[SevenNet-0 (machine-learned potential)] tetragonal PbB2Se4 (I422), Sb(Se) defect, 1 in every 16 substituted: energy of substitution = 1.2 eV